orthorhombic Hf2PbSrO6 [Imm2], under biaxial strain of -0.75% in the (100) plane
functional: r2SCAN meta-GGA
median energy of the optical transitions: 7.623 eV
energy relative to the unstrained cell: 1.857 meV/atom
mean in-plane stress, positive in tension: -2.715 GPa

CuNbO3 [P21/c], +2% biaxial strain in the (001) plane
functional: HLE16
median energy of the optical transitions: 3.521 eV

Te2O3F2 [P-1], +3.6% uniaxial strain along [100]
functional: OFR2
median energy of the optical transitions: 6.721 eV

orthorhombic ordered Mg0.2Cd0.4Zn0.4O [C222_1]
functional: SG4
median energy of the optical transitions: 4.285 eV
energy relative to the I-4m2 order: -4.274 meV/atom

NiAs-type BaO [P63/mmc], -2.4% biaxial strain in the (11-20) plane
functional: r2SCAN meta-GGA
median energy of the optical transitions: 8.148 eV
energy relative to the unstrained cell: 10.34 meV/atom
mean in-plane stress, positive in tension: -3.151 GPa

gamma-TeO2 [P212121], +2% uniaxial strain along [001], other dimensions held
functional: DSH+SOC
median energy of the optical transitions: 8.924 eV

tetragonal ZnMgC [P4_2/mmc]
functional: HSE06+BSE
median energy of the optical transitions: 3.793 eV

β-CuCNS [P6_3mc]
functional: r2SCAN meta-GGA
median energy of the optical transitions: 5.503 eV

orthorhombic VSc2AsO8 [Amm2]
functional: rMS-RPBEl
median energy of the optical transitions: 7.626 eV

monoclinic ordered Ti0.5Zr0.5O2 [C2/m], uniaxial [001] strain of -3%
functional: DFT (PBEsol)
median energy of the optical transitions: 6.652 eV
energy relative to the unstrained cell: 6.471 meV/atom
uniaxial stress, positive in tension: -4.896 GPa

Ruddlesden-Popper Ba2ZrO4 [I4/mmm], +2% uniaxial strain along [001]
functional: WC
median energy of the optical transitions: 7.909 eV

trigonal SiS2 [P-3m1], with the lattice vectors of SiSe2
functional: mBEEF
median energy of the optical transitions: 6.720 eV

cubic GeF4 [I-43m]
functional: HSE06+BSE
median energy of the optical transitions: 12.68 eV

β-WSi2, uniaxial [0001] strain of +1%
functional: r2SCAN meta-GGA
median energy of the optical transitions: 3.361 eV
energy relative to the unstrained cell: 1.454 meV/atom
uniaxial stress, positive in tension: 3.482 GPa

Mg4ZnHgAs4 [P3m1], -4.5% uniaxial strain along [0001]
functional: TASK
median energy of the optical transitions: 4.591 eV

Ti3Ni3GeSi2 [Imm2], on the lattice of Ti3Pt3GeSi2
functional: r2SCAN meta-GGA
median energy of the optical transitions: 2.399 eV